At the r2SCAN+D3(BJ) level, orthorhombic tridymite (silicon dioxide) (C222₁, orthorhombic) ([010] axis strained uniaxially by +4.5%) shows a calculated band gap of 6.27 eV. Measurements on unstrained SiO2 (phase not stated) find a band gap of 9.0 eV (indirect). At the HSE06 level, SnGeO₄ (P-42₁m, tetragonal) shows a calculated band gap of 2.39 eV. According to r2SCAN, TaPO₅ (C2/c, monoclinic) (under biaxial strain of -3.6% in the (100) plane, other dimensions fixed) has a calculated band gap of 4.28 eV. At the PBEsol level, PtNiGeSi (P2₁/m, monoclinic) (biaxial ε∥ = -0.75%, (100) plane) shows a calculated band gap of 0.00 eV.